Calculated properties

According to LDA, tetragonal Al$_4$Ag$_2$PtRh [P4mm] has a calculated E$_g$ of 0.00 eV. At the r²SCAN level, monoclinic Ag$_2$ScSbS$_4$ [P2/m] shows a m$_h$* (harmonic average over directions) of 0.194 m0 and an optical transition energy (median) of 3.310 eV. At the EAM (force field) level, CoAgAl [P3m1] shows a V/N of 15.0 Å^3/atom. At the HSE06 level, tetragonal BAl$_4$P$_4$As [I$\bar{4}$] shows an electron effective mass m* of 0.31 m0. According to r²SCAN+rVV10, CoNiCl6 [R-3m] (remark: doubtful: it includes the strain energy of another functional's geometry) has an E$_{form}$ of -0.82 eV atom⁻¹. At the LDA level, Heusler SnCuNi$_2$ (+1.5% shear strain between [110] and [001]) shows a DOS near E$_F$ (about ±0.2 eV) of 0.535 states/eV per atom and a mean Fermi velocity ⟨v$_F$⟩ of 6.266 10⁵ m/s. According to SevenNet-l3i5 (machine-learned potential), rhombohedral LaLi$_2$RbCl$_6$ [R$\bar{3}$] has an E$_{form}$ of -2.11 eV atom⁻¹. At the mBEEF level, C15 NbCr2 [Fd-3m] (at 3 GPa) shows a DOS near E$_F$ (about ±0.2 eV) of 1.070 states/eV per atom.